Calculated properties

compound; symmetry; case; method; energy of substitution [eV]
Sc3Cu; Pnma; Zn substituting for Cu, 1 in 8; HSE06; -0.05